| formula | system | functional | remark | C_Q (e²qQ/h) of ¹⁷O [MHz] |
|---|---|---|---|---|
| low-density a-InGaZnO4 (ρ = 5.53 g/cm³) | O atom (bonded to 1 In, 1 Ga and 2 Zn at 1.93 to 2.24 Å), quenched sample no. 3, free of defects | HSE06 on r2SCAN geometries | such values missed their lab check; a learned potential made the glass | -2.79 |